HSE06 on r2SCAN geometries gives a Ga atom (bonded to 4 O; 3.05 Å from the defect) at interstitial H (charge -1; as H on metal; nearest metals Ga at 1.8 Å, In at 2.0 Å, Ga at 2.9 Å, In at 2.9 Å and In at 3.0 Å) in amorphous-phase InGaZnO4 (remark: such values missed their lab check; a learned potential made the glass; usually not the lowest form at this charge) a nuclear quadrupole coupling constant C_Q of ⁷¹Ga of 23.2 MHz.